LaPt₂Zn₃ (space group P6/mmm) / PET-OMat-S (machine-learned potential) / formation energy per atom -0.7 eV per atom
Tl₂SnCl₆ (space group Fm3̄m) / WC (remark: doubtful: it includes the strain energy of another functional's geometry) / formation energy per atom -1.0 eV per atom
HfWN2 (space group P-6), +1.6% biaxial strain in the (10-10) plane, other dimensions held / GGA-PBEsol / DOS near E_F (about ±0.4 eV) 0.177 states/eV per atom / strain energy E_s 12.78 meV per atom / average of the two in-plane principal stresses (tension taken as positive) 11.08 GPa
Pd6Au5In (space group P2/m) / HSE06 hybrid DFT / cell volume per atom 16 A^3/atom
BaCuBiS₃ (space group P2₁/m) / GGA-PBEsol / effective mass of electrons 0.41 m_0
In₂Al₇ (space group P3̄1m) / SevenNet-0 (machine-learned potential) / isotropic shear modulus μ (Hill approximation) 2.70 GPa / VRH Young's modulus 7.96 GPa / stiffness matrix element C11 54.67 GPa / stiffness matrix element C12 49.82 GPa / stiffness matrix element C13 54.36 GPa / stiffness matrix element C33 65.84 GPa
Cs₄SrCaMg₂Bi₄ (space group P1) / SevenNet-0 (machine-learned potential) (remark: doubtful: it relaxed to a cell whose proportions differ from the given one's by over 8%) / formation energy per atom -0.6 eV per atom
TiVO₄ (space group Pmc2₁), cell parameters taken from NbVO₄ / HSE06 hybrid DFT / maximum local spin moment 0.838 μB